Simulation summary

[ωB97M-V//ωB97X-D3(BJ)] gaseous RhOCl(PF3) (remark: the singlet is spin-contaminated, so the true gap may be twice this): spin-state splitting (singlet minus triplet) = 28.4 kJ/mol
[PBE0-D3(BJ)//ωB97X-D3(BJ)] gaseous Ni(CH3)Cp (remark: the singlet is spin-contaminated, so the true gap may be twice this): spin-state splitting (singlet minus triplet) = 38.9 kJ/mol